DFT results

Ag4PdCu in C2/m was studied in optB86b-vdW, where its density of states within about 0.2 eV of the Fermi energy equals 0.306 states/eV per atom. GaHg2CuS4 in I-4 was studied in HISS, where its computed bandgap equals 1.58 eV.